First-principles data

| formula | system | method | remark | electron collisional ionisation rate coefficient in a Maxwellian plasma with kT_e = 2 eV [m³/s] | electron collisional ionisation rate coefficient in a Maxwellian plasma with kT_e = 3 eV [m³/s] | electron collisional ionisation rate coefficient in a Maxwellian plasma with kT_e = 5 eV [m³/s] | electron collisional ionisation rate coefficient in a Maxwellian plasma with kT_e = 10 eV [m³/s] |
|---|---|---|---|---|---|---|---|
| gaseous SiCl2(NMe2)2 | name: dichlorobis(dimethylamino)silane | binary-encounter-Bethe (BEB) theory on Hartree-Fock orbitals with an ωB97M-V threshold | not checked against measurements | 6e-16 | 4.5e-15 | 2.9e-14 | 1.6e-13 |
| gaseous MoF(NH2) | name: amidofluoromolybdenum | binary-encounter-Bethe (BEB) theory on Hartree-Fock orbitals with an ωB97M-V threshold | not checked against measurements; Hartree-Fock's electronic state may differ from DFT's | 3.6e-16 | 2.3e-15 | 1.2e-14 | 5.9e-14 |